Computed values

| crystal | symmetry | case | functional | remark | magnetic moment [μB per atom] |
|---|---|---|---|---|---|
| cubic Mn3 Mo1 Se4 | P-43m | - | r²SCAN | doubtful | 1.38 |
| trigonal Fe1 O6 Ru1 Sr1 | P-31c | (0001)-plane biaxial strain: -4.5% | mBJ | - | 0.67 |
| tetragonal Hf1 Mn4 Sc5 | P4/mmm | - | r²SCAN | - | 1.29 |
| tetragonal Co1 Cu1 Ti1 | I4mm | under an applied pressure of 2.5 GPa | TM | - | 0.20 |
| tetragonal Cd2 Mn1 | P4/mmm | lattice parameters set to MnAl2 values | LDA | - | 0.63 |
| RuIrCo6 | Pmm2 | - | r²SCAN | - | 1.38 |
| Y5CoHg4 | P4/mmm | - | HSE03 | - | 0.07 |
| tetragonal Co2 Ni4 Pd1 Ru1 | P-4m2 | - | optPBE-vdW | - | 0.60 |
| trigonal F6 K2 Mo1 | P-3m1 | - | PBEsol | - | 0.22 |
| cubic Cu2 O4 Ti1 | Fd-3m | lattice parameters set to Fe2TiO4 values | optB88-vdW | doubtful: the run may have ended in a false, metastable or unconverged electronic or spin state | 0.00 |
| rhombohedral Co1 Cr2 O6 Sn1 | R3 | lattice parameters set to MnCr2SnO6 values | HSE06 | - | 0.30 |
| Co4Rh | I4/m | at 16 GPa | PBEsol | - | 1.31 |
| tetragonal Co4 Ni1 | I4/mmm | lattice parameters set to NiCu4 values | r²SCAN | - | 1.64 |
| HfVSn2S8 | P3m1 | +1% biaxial strain in the (0001) plane | LDA | doubtful: the smearing may have much effect on the result | 0.09 |
| BaLaMn2S5 | P4/mmm | +0.75% biaxial strain in the (001) plane | r²SCAN | - | 1.00 |
| Pu2Rh2In | P4/mbm | +1.5% shear strain between [110] and [001] | PBEsol | - | 1.96 |